DFT results

the spin-polarised Bethe-Salpeter equation (on G0W0's levels from HSE06) run on Al1 Ba2 F12 Os1 (space group R-3) finished: lowest crystal-field (d-d) exciton energy calculated with the BSE = 4.42 eV
the spin-polarised Bethe-Salpeter equation (on G0W0's levels from HSE06) run on Al1 F12 Os1 Sr2 (space group P-1) finished: lowest crystal-field (d-d) exciton energy calculated with the BSE = 4.18 eV